HSE06 predicts that a Si monovacancy near the SiO₂/Si(001) interface (model 3) (Si side of interface 2, 0.6 Å in, 2×O + 2×Si bonding) (remark: one site in one model; includes a wider rearrangement of the stack; not converged with the cell's size; this method missed its lab check) has a +1/0 CTL with respect to the VBM of Si of 0.17 eV, a (+1/0) charge transition level below the CBM of Si of 0.96 eV, a thermodynamic transition level ε(+1/0) relative to the valence band maximum of amorphous SiO₂ of 4.32 eV and an E_CBM(a-SiO₂) − ε(+1/0) of 3.15 eV. TASK predicts that an O vacancy near the interface of HfO₂/SiO₂ on Si(001) (in amorphous SiO₂, 0.1 Å from interface 1 with the upper Si(001) face, site coordinated by 2 Si) (remark: one site in one model; one charge is only metastable; the same calculation in HSE06 missed its lab check) has a 0/-1 CTL with respect to the VBM of Si of 3.34 eV, a 0/-2 CTL with respect to the VBM of Si of 2.38 eV and a -1/-2 CTL with respect to the VBM of Si of 1.41 eV.